DFT results

| Compound | Symmetry | Method | Result |
|---|---|---|---|
| ordered In0.8Ga0.2Sn | Cmmm | r2SCAN meta-GGA | states at the Fermi level 0.50 per eV per atom |
| La4BiSb2 | I-42d | r²SCAN+rVV10 | formation energy -1.27 eV per atom |